LDA run on Sn3CuO4 (tin copper oxide), P_O center (next to 4 Sn) in a sheet, 1 of 16 replaced (remark: doubtful: it includes the strain energy of another functional's geometry) finished: substitution energy = 5.5 eV
r²SCAN run on Ag5AuGe2 (silver gold germanide) (No. 38) (remark: doubtful: it includes the strain energy of another functional's geometry) finished: energy of mixing from Ag3Ge and Au3Ge in the P63/mmc structure = -16.46 meV/atom